Simulation summary

## Nb2Co4Si3 in P-3m1
DFT-LDA results
lowest Γ-point phonon frequency excluding acoustic modes (imaginary reported as negative): -172.6 cm-1

## Cs2ZnCl3F2 in Amm2, +1% uniaxial strain along [010]
DFT (r2SCAN) results
a: 4.280 angstrom
cell parameter along the b axis: 9.532 angstrom
cell length c: 10.77 angstrom
crystallographic density D$_{x}$: 3.593 g/cm³
⟨d$_{NN}$⟩: 2.398 angstrom
minimum first-shell distance around Zn: 1.936 angstrom

## trigonal Ag$_{2}$Mg$_{2}$Sr$_{3}$As$_{4}$ in P$\bar{3}$m1
DFT (r2SCAN) results
calculated bandgap energy: 0.5 eV

## hexagonal In$_{2}$CaAs$_{2}$ in P6$_{3}$/mmc
HSE03 results
calculated minimum vertical band gap: 0.338 eV